DFT results

Formula, System, Theory, Remark, Result
gaseous GeF3(OH), -, PBE0-D3(BJ), -, "permanent electric dipole moment 2.23 D; E(HOMO) -10.77 eV; calculated HOMO–LUMO gap 9.09 eV; ZPVE 54.9 kJ mol⁻¹; standard molar entropy at 298 K 338 J/(mol K); strongest infrared absorption peak, harmonic wavenumber 796 cm^-1"
a-InZnO (In:Zn = 1:3), "Zn atom (bonded to 4 O; 3.45 Å from the defect) at an O vacancy holding one H (charge +1; as H on metal; the missing O was bonded to 1 In and 3 Zn; nearest metals Zn at 1.9 Å, In at 2.1 Å, Zn at 2.3 Å, Zn at 2.8 Å and Zn at 3.2 Å)", r2SCAN, "not checked against measurements; a learned potential made the glass; without the cell's charged background, about 0.2 eV higher per unit of positive charge; with the core hole its sign may differ", initial-state Zn 1s core-level binding energy shift relative to the Zn average in the defect-free film 0.63 eV; defect-induced initial-state shift in the Zn 1s binding energy of the same atom 0.30 eV
pseudomorphic Cu on Al(111), 2 monolayers, r²SCAN+rVV10, -, "work function Φ 4.44 eV; closest film–substrate contact to Al, first film layer 2.53 Å; magnitude of the Hirshfeld spin moment per top-layer atom 0.00 Bohr magnetons; top-layer d-band centroid relative to the Fermi energy -2.31 eV"
gas-phase diatomic FeBr dissociating to Fe + Br, -, CCSD(T)//ωB97X-D3(BJ), "not checked against measurements; includes a large, rough spin-orbit shift; a ground state's spin is unsure", BDE(0 K) 2.83 eV
amorphous indium gallium zinc oxide with an atomic ratio of In:Ga:Zn = 2:1:1, "O atom (bonded to 2 In and 2 Ga at 1.89 to 2.40 Å), defect-free, quenched sample 1", LAK on r²SCAN geometries, such values missed their lab check; a learned potential made the glass, ¹⁷O quadrupole coupling constant (C_Q) 3.48 MHz
P-doped wurtzite AlN (2.08% anion substitution), "stress-free, Al48PN47 cell", LDA, -, c-axis longitudinal acoustic velocity with piezoelectric stiffening 10.88 km s⁻¹
"iPrOH adsorbed on θ-TaN(0001), with a full layer of NH in the places of the next N", "coverage 1.12 per nm², intact", r²SCAN+rVV10, an idealized termination, "surface deformation energy 0.05 eV; adsorbate preparation energy 0.01 eV; interaction energy of the deformed adsorbate and surface -0.58 eV; ΔE_c,nl on adsorption (nonlocal dispersion term) -0.30 eV"
4H-silicon carbide, "Mo at an interstitial site, net spin 2 μB at charge +2 and 1 μB at charge +1", HSE06, "the spin is unsure; the carrier changes its orbital on the way; from an extrapolated curve; such barriers missed their lab check, and real ones can be far lower", "ΔE_b for hole capture, q = +1 (classical, from potential energy curves along the configuration coordinate) 0.28 eV"
CO/fluorinated m-HfO2(-111) (18.3 F nm⁻²), "coverage 0.76 per nm², intact", r²SCAN+rVV10, "the surface is metastable, as it has a lower form", "q_ads (Bader, net) 0.06 e; vacuum-level change caused by the adsorbate -0.23 eV"
cleavage of the Si–N bond of the silicon nitride cluster model Si(OH)3-NHSiF3 by HF in aqueous solution, "3 further explicit waters, etchant at 1 mol/L, associative path", ωB97M-V/SMD//B3LYP-D4, this method missed its lab check; ωB97M-V's Si-N barriers are far below those from measured etch rates, "Δ‡G at 25 °C (greatest increase from the reactants or any preceding local minimum) 56.6 kJ mol⁻¹; log10 of the Eyring rate constant per bond (s⁻¹) at 25 °C and 1 M etchant 2.9; common logarithm of the per-bond second-order rate constant k_2 in L mol⁻¹ s⁻¹ (Eyring theory, 25 °C, infinite dilution) 2.9"
amorphous SiO2 with 4.1 OH per nm², "etch step (*O)2SiF2 + HF(g) + NH3(g) → (*O)SiF3 + *OH + NH3(g) (HF breaking the Si-O back bond, with NH3 as the proton's relay; once the site has reacted with 1 HF), at a site where one Si atom starts bonded to F at 1.57, F at 1.58, O at 1.59, O at 1.61 Å, 1.45 nm² cell", ωB97M-V//r²SCAN+rVV10 with a CCSD(T) cluster correction, "not checked against measurements; one patch of a glass that a learned potential made; one site of one small amorphous model; the surface is metastable, as it has a lower form", "E_ads of both molecules together before reaction (negative if bound) -1.56 eV; energy of reaction between the separated reactants and the separated products -0.57 eV; ΔE_rxn (separated reactants → adsorbed products, before desorption) -1.10 eV; energy to desorb the gaseous product 0.53 eV"
the gas-phase dissociative ionization e⁻ + SnO → Sn⁺ + O + 2 e⁻, -, CCSD(T)//ωB97X-D3(BJ), not checked against measurements, thermodynamic energy threshold E_thr at 0 K 12.61 eV